Calculations on rhombohedral Ag1 Al4 (R-3m) with OFR2 yield a DOS within ~0.2 eV of EF of 0.305 states/eV per atom.
Calculations on YCuSn (P63mc) with DFT (r2SCAN) yield a DOS within ~0.2 eV of EF of 0.135 states/eV per atom.
Calculations on Ta4AlGe (I422) with SCAN+rVV10 yield a DOS within ~0.2 eV of EF of 0.575 states/eV per atom.
Calculations on orthorhombic Ru1 Ti3 (Immm) ((001)-plane biaxial strain: +1%) with r2SCAN+SOC yield a DOS within ~0.2 eV of EF of 1.010 states/eV per atom and a ⟨vF⟩ of 2.698 10⁵ m/s.